Simulation summary

| compound | symmetry | system | theory | remark | result |
|---|---|---|---|---|---|
| TiTaN$_2$ | I4$_1$/amd, #141 | Li$_\text{i}$ center, ordered alloy | RPBE on r2SCAN geometries | not checked against measurements | E$_{sol}$(Li) vs. bulk Li 3.79 eV |
| m-HfO$_2$ | - | Mo$_\text{Hf}$ center, charge +1, spin 1/2, about C1 symmetry, nucleus: Hf with 7 O at 2.03 to 2.24 Å, 3.29 Å from the atom with the most spin | HSE | - | Voronoi spin population of the atom 0.001 electrons |
| clean W(110) | - | MoOF4 adsorbed on a full inhibitor layer of bis(dimethylamino)dimethylsilane (bound by SiMe2(NMe2)2 → SiC4H12N* + C2H6N*; 1.3 per nm²), lateral cell area 1.48 nm², under 10 Pa of gas | transition-state theory on rev-vdW-DF2//r2SCAN+rVV10 | not checked against measurements; with estimated vibrations | log₁₀ of the equilibrium fractional surface coverage of the undissociated molecule at 400 °C, reactions excluded -5.2 |
| 4H-SiC | P63mc | interstitial Fe, 4H polytype, charge -1, spin 1/2, about C1 symmetry, nucleus: Si with 4 C at 1.88 to 2.03 Å and 1 Fe at 2.19 Å, 2.19 Å from the atom with the most spin | PBEsol on HSE06 geometries | the isotropic part lacks core polarization | Si-29 contact hyperfine constant 7.14 MHz; ²⁹Si anisotropic HFCC A$_{aniso}$ (A∥ = A$_{iso}$ + 2A_aniso) -3.80 MHz |
| amorphous In-Ga oxide (In:Ga = 3:1) | - | O atom (bonded to 3 In and 1 Ga; to 2 In and 1 Ga without the defect; 3.63 Å from the defect) at interstitial H (charge +1; as a hydroxyl; nearest metals In at 2.5 Å, In at 2.7 Å, In at 2.7 Å, In at 2.9 Å and In at 3.0 Å) | r²SCAN | not checked against measurements; a learned potential made the glass; includes a lasting rearrangement of the glass; without the cell's charged background, about 0.2 eV higher per unit of positive charge; with the core hole its sign may differ | O 1s binding energy shift in the initial-state approximation, relative to the O mean in the pristine film 0.55 eV; ΔE$_B$(O 1s, initial state) with respect to the same site in the defect-free cell 0.90 eV |
| surface-fluorinated rutile-type SnO$_2$(110) with an areal F density of 9.3 nm⁻² | - | reaction Sn* + 4 F* + 4 Hhfac(g) → Sn vacancy + Sn(hfac)4(g) + 4 HF(g) at a top Sn atom (originally bonded to 5 O and 1 F), surface area of 1.29 nm² per cell | RPBE//r2SCAN+rVV10 | r2SCAN+rVV10 missed its lab check on which materials etch; sensitive to the slab's thickness; the last uptake includes an O atom's return to its site | ΔE$_{overall}$ per atom removed 4.24 eV |
| Zr5Sn4 | P63/mcm | r2SCAN structure | r2SCAN+SOC | - | v$_F$ (Fermi-surface average) 3.77 ×10⁵ m/s |
| P42/nmc tetragonal ZrO$_2$:(Sc,F), Sc on 3.12% of cation sites, F on 1.56% of anion sites | - | fully relaxed Zr$_{31}$ScO$_{63}$F supercell, one special quasi-random structure | r2SCAN+rVV10 | this method missed its lab check | mean static dielectric constant at fixed strain 50.0; smallest eigenvalue of the static ε$_r$ tensor at zero strain change 18.3; median principal value of the static relative permittivity tensor, constant strain 63.4; maximum principal static dielectric constant, strain-clamped 68.3 |
| a-InGaZnO$_4$ (cooling rate 270 K/ps) | - | O atom (bonded to 1 Ga and 2 Zn; 3.01 Å from the defect) at an O vacancy holding one H (charge -1; as H on metal; the missing O was bonded to 2 In and 2 Ga; nearest metals Ga at 2.1 Å, In at 2.4 Å, Ga at 2.4 Å, In at 2.8 Å and In at 3.2 Å) | HSE06 on r2SCAN geometries | such values missed their lab check; a learned potential made the glass; it may ionize in a larger cell; metals trap two of the electrons, and in HSE06 such forms are almost never as stable as charge +1; includes a lasting rearrangement of the glass | ¹⁷O quadrupole coupling C_Q (eQV_zz/h) 4.84 MHz |
| (11$\bar{2}$0) twin interface in WC with the WC-type structure | - | - | r²SCAN | not checked against measurements | work of separation 5.26 J m-2 |
| isolated system of one neutral yttrium atom and one neutral thallium atom | - | head-on approach along the lowest potential curve found, at the stated c.m. energy | scalar-relativistic LDA | not checked against measurements | distance of closest approach at 300 eV 0.979 Å; distance of closest approach at 1000 eV 0.731 Å; distance of closest approach at 3000 eV 0.531 Å |
| bilayer of GaSe-type In2SSe (S-In-In-Se from the bottom) on InSe sliding from AbbA BccB to AbbA CaaC stacking | - | sites labeled bottom to top, uppercase for anions and lowercase for cations, strained to the same lattice parameter | r2SCAN+rVV10 | not checked against measurements | interlayer binding energy (in AbbA BccB stacking) 14.94 meV/Å²; sliding barrier (out of AbbA BccB stacking) 20.34 meV per unit cell; sliding barrier per area (out of AbbA BccB stacking) 1.493 meV/Å²; sliding barrier (out of AbbA CaaC stacking) 19.97 meV per unit cell; peak interlayer shear stress (out of AbbA BccB stacking) 330 MPa |
| the reaction Ti(CH3CH(CH3)O)2(NH3)* → Ti(CH3CH(CH3)O)2* + NH3* on N/Ti-terminated TiN(100) | - | - | harmonic transition-state theory on optB88-vdW//rev-vdW-DF2 | the same calculation in rev-vdW-DF2 missed its lab check on barriers | lg(k$_{fwd}$/s⁻¹) at 200 °C 7.4; lg(k$_{fwd}$/s⁻¹) at 300 °C 8.3; lg(k$_{fwd}$/s⁻¹) at 400 °C 8.9; log₁₀(k_−1/s⁻¹), reverse step, per site with θ = 1 for each reacting adsorbate, T = 300 °C 8.2 |
| polar orthorhombic (Pca21) HfO2 with Sr on 9.38% of the cation sites and compensating vacancies on 4.69% of the O sites | - | stress-free, one quasi-random Hf29Sr3O61 cell, single domain, axis 1 the long one and 3 along the polarization as counted from fluorite | r2SCAN+rVV10 | the polar phase is strongly distorted; functionals disagree widely | e33 (clamped-ion) 0.40 C/m2; internal-strain term of e33 -0.96 C/m2 |
| the gas-phase reaction ZnCl(OtBu) → ZnCl(OH) + Me2C=CH2 | - | - | ωB97M-V//PBE0-D3(BJ) | not checked against measurements | heat of reaction at 298 K (ΔH, negative if exothermic) 58.5 kJ/mol; reaction Gibbs free energy at 298 K and 1 bar 7 kJ/mol; reaction Gibbs free energy at 500 K and 1 bar -30 kJ/mol; reaction Gibbs free energy at 700 K and 1 bar -66 kJ/mol |
| atomic H adsorbed on Rh(111) precovered with 5.7 CO per nm² | - | 1.57 nm² cell | RPBE//rev-vdW-DF2 | the same calculation in rev-vdW-DF2 missed its lab check on clean surfaces | formation energy w.r.t. H$_2$ gas -0.44 eV |
| the gas-phase dissociative electron attachment e⁻ + SnMe(NH2) → Sn(NH2) + CH3⁻ | - | - | B2GP-PLYP-D3(BJ)//ωB97X-D3(BJ) | not checked against measurements | 0 K thermochemical limit for the reaction 2.47 eV |
| gaseous PhPO3H2⁺ | - | doublet, cation of: phenylphosphonic acid | ωB97X-D3(BJ) | - | Hirshfeld spin population per OH group 0.00; Hirshfeld spin population on the P atom 0.00; spin population (Hirshfeld) on the O atom with no O–H bond 0.00; spin population (Hirshfeld) on the C atom with no C–H bond 0.01; minimum Hirshfeld spin population of an individual CH moiety 0.01; highest spin population of a single CH unit from Hirshfeld analysis 0.36 |
| isolated system of one neutral boron atom and one neutral tellurium atom | - | lowest electronic state found, positive when Te carries the partial positive charge | scalar-relativistic r2SCAN | - | dipole moment function μ(R) at R = 1 Å 1.29 D; dipole moment function μ(R) at R = 1.1 Å 1.49 D; dipole moment function μ(R) at R = 1.2 Å 1.39 D; dipole moment function μ(R) at R = 1.3 Å 1.25 D; dipole moment function μ(R) at R = 1.4 Å 1.11 D; dipole moment function μ(R) at R = 1.5 Å 0.96 D |
| SiCl$_3$CH$_3$ surface species on a NiSi$_2$(111) slab with silicon termination | - | - | detailed balance with unit sticking on r2SCAN+rVV10//rev-vdW-DF2 | the same calculation in rev-vdW-DF2 missed its lab check on binding energies | log₁₀ of the desorption rate coefficient in s⁻¹ at 200 °C 12.2; log₁₀ of the desorption rate coefficient in s⁻¹ at 300 °C 12.7; log₁₀ of the desorption rate coefficient in s⁻¹ at 400 °C 13.1 |
| reaction Ru(cymene)(chd)(g) + 2 CH3CH2OH(g) → Ru(s) + C6H6(g) + 2 CH3CHO(g) + 5 C2H4(g) | - | chd: 1,3-cyclohexadiene, cymene: p-cymene | CCSD(T) with measured sublimation enthalpies | - | change in enthalpy on reaction, ΔH, at 298 K 3.77 eV |
| bare (010) surface of NiSi (space group Pnma, b < a and b < c) | - | surface Ni atom (bonded to 4 Si; level with the surface's top heavy atom; one of 4 alike) | r2SCAN+rVV10 | the thin slab distorts; the surface is metastable, as it has a lower form | shortest Ni-Si bond distance 2.19 Å; largest bond length d(Ni–Si) 2.33 Å |
| zinc-blende InSb | F-43m | interstitial P, in the growth that favours it most, with chemical potentials relative to the elements of -0.3 eV for P | r2SCAN+rVV10 with HSE06 band edges | an unsure finite-size correction; a lower state may be missing; not checked against measurements | formation energy E$_f$ of the defect with charge +1 for a Fermi level at the top of the valence band 2.15 eV; formation energy E$_f$ of the defect with charge -1 for a Fermi level at the top of the valence band 3.35 eV; defect formation energy with E$_F$ halfway between the VBM and CBM 2.33 eV |
| free-standing Hf$_{0.5}$Zr$_{0.5}$O$_2$ slab (parent phase: monoclinic P21/c, orientation: (110), cation layers: 8) | - | clean slab, biaxial strain ε = -3%, Hf planes alternating with Zr planes | r2SCAN+rVV10 | not checked against measurements | mean nearest-neighbor cation–anion distance in cation layer 7 from the face with higher E$_{vac}$ 2.111 Å; mean nearest-neighbor cation–anion distance in cation layer 8 from the face with higher E$_{vac}$ 2.050 Å |
| gas-phase dissociative electron attachment e⁻ + ZnEtPh → ZnPh + C2H5⁻ | - | - | PBE0-D3(BJ)//ωB97X-D3(BJ) | not checked against measurements | 0 K thermochemical limit for the reaction 3.13 eV |
| gas-phase reaction Al(Me-amd)(CH3)2 → Al(CH3)3 + CH3NCNCH3 | - | Me-amd: N,N'-dimethylacetamidinate | r2SCAN+rVV10//PBE0-D3(BJ) | not checked against measurements | ΔH$_{rxn}$ at 298 K 268.2 kJ/mol |
| interstitial hydrogen in amorphous indium zinc oxide (In:Zn = 2:1) | - | - | DD-PBE0 | a learned potential made the glass; not checked against measurements | standard deviation across sites of the minimum activation energy for a single proton jump to another O, in the +1 charge state 0.31 eV |
| a-InGaZnO (In:Ga:Zn = 1:2:1) | - | O atom (bonded to 1 In, 1 Ga and 1 Zn at 1.86 to 2.12 Å), quenched structure 4, no defects | r2SCAN with semicore states | such values missed their lab check; a learned potential made the glass | ¹⁷O quadrupole coupling C_Q (eQV_zz/h) 3.93 MHz |
| P at the Σ11 (113)[1-10] symmetric tilt grain boundary in fcc Ir | - | 1.17 solute atoms per nm² | RPBE | the same calculation in r2SCAN missed its lab check | E$_{seg}$ at the most stable site (reference: most stable site in bulk Ir, negative = bound) -0.89 eV |
| a-InGaZnO (In:Ga:Zn = 3:1:2) | - | O atom (bonded to 3 In and 1 Zn; 2.92 Å from the defect) at an O vacancy holding two H (charge 0; as two H on metals; the missing O was bonded to 2 In and 1 Ga; nearest metals In at 1.8 Å, Ga at 2.1 Å, In at 2.4 Å, Ga at 3.1 Å and Zn at 3.4 Å) | HSE06 on r2SCAN geometries | such values missed their lab check; a learned potential made the glass; includes a lasting rearrangement of the glass | ¹⁷O quadrupole coupling C_Q (eQV_zz/h) 3.33 MHz |
| SiO$_2$(101) (α-cristobalite, NH$_2$ coverage 4.9 nm⁻²) | - | HfCl4 adsorbed, A = 1.63 nm² per cell | transition-state theory on HSE06-D3(BJ)//r2SCAN+rVV10 | not checked against measurements; the slab has a lower form; the surface is metastable, as it has a lower form | activation energy for molecular desorption from the Arrhenius equation at 250 °C 1.69 eV; 150 °C rate constant for desorption as the intact molecule, as log10(k/s⁻¹) -2.6; 250 °C rate constant for desorption as the intact molecule, as log10(k/s⁻¹) 1.3; 350 °C rate constant for desorption as the intact molecule, as log10(k/s⁻¹) 3.9; 450 °C rate constant for desorption as the intact molecule, as log10(k/s⁻¹) 5.7 |
| hydroxylated monoclinic ZrO$_2$($\bar{1}$11) surface (4.5 bridging OH/nm²) | - | C atom (in C7H11HfN; bonded to H, 2 C and Hf; one of 5 alike) of the adsorbed product of the step O-H* + O-Hf(C5H5)(NMe2)2* → (O)2Hf(C5H5)(NMe2)* + HNMe2 (earlier: HfCp(NMe2)3 binds at O-H and loses NMe2 as HNMe2), θ = 0.75 nm⁻² | r2SCAN+rVV10 | the product may have lower forms | bonded C–H distance 1.08 Å; minimum C–C bond length 1.41 Å; longest C–C bond 1.42 Å; bonded C–Hf distance 2.54 Å; vertical distance above the highest heavy atom of the adsorbate-free surface 2.4 Å |